DFT results

Formula & Case & Method & Remark & E$_{form}$ from 0.75 perovskite-type SrTiO$_{3}$ and 0.25 perovskite-type SrZrO$_{3}$ [meV per formula unit] \\
\hline
(111) superlattice composed of the perovskites SrTiO$_{3}$ and SrZrO$_{3}$ & repeating sequence of 3 then 1 cation planes, unstressed cell & r²SCAN+rVV10 & not checked against measurements & 63.4 \\